Simulation summary

| Crystal | Symmetry | Functional | net magnetization [μ_B/atom] |
|---|---|---|---|
| tetragonal K2CN2 | I4/mmm | DFT-r2SCAN | 0.00 |
| monoclinic WRu2B | C2/m | DFT-r2SCAN | 0.00 |
| orthorhombic BaPb2Cl6 | Pnma | HSEsol | 0.00 |
| tetragonal HfTaFe2Sb2 | I-42d | DFT-PBE | 0.16 |